Within LDA, W2MoNbTe8 (P3m1) (at 4 GPa) is found to have a cell volume per atom of 23.0 Å^3/atom.